Simulation summary

Cu (Fm-3m), Co_Cu–P_Cu defect pair, separated by 3.59 Å, their lattice sites by 3.57 Å, 4 host atoms adjacent to both, 108-site supercell / DFT (r2SCAN) / minimum P-Cu distance: 2.52 Å / distance of the phosphorus atom from its nominal lattice position: 0.01 Å